GaAl6NAs6 (Cm, No. 8), +2.4% uniaxial strain along [100] by GFN1-xTB (tight binding) -> atomic volume 20 Å³/atom
Ir7RhNi2 (P3m1, No. 156), -3% uniaxial strain along [0001] by GGA-PBEsol -> atomic volume 13 Å³/atom
Bi2AlS4Cl (C2/m, No. 12) by r²SCAN -> atomic volume 23 Å³/atom
Ga4Al3N3As4 (Imm2, No. 44) by SevenNet-0 (machine-learned potential) -> atomic volume 18 Å³/atom
Ga2BP2As (I-4m2, No. 119) by WC -> atomic volume 18 Å³/atom
In5GaAs6 (P3m1, No. 156) by PET-OMAD-S (machine-learned potential) -> atomic volume 27 Å³/atom
TiCo4Cu (F-43m, No. 216) by r²SCAN (remark: doubtful) -> atomic volume 12 Å³/atom
Sr4In2P (I41/amd, No. 141) by GGA-PBEsol -> atomic volume 36 Å³/atom
Ti2NiAl3 (Cmmm, No. 65) by GGA-PBEsol -> atomic volume 14 Å³/atom
ordered Hg0.2Mg0.4Zn0.4Se0.2Te0.8 (Cm, No. 8), -1% biaxial strain in the (010) plane by r²SCAN -> atomic volume 30 Å³/atom
CoPt7 (I4/mmm, No. 139) by EAM (force field) -> atomic volume 15 Å³/atom
WRu3 (Imm2, No. 44), -4.5% uniaxial strain along [001] by r²SCAN -> atomic volume 14 Å³/atom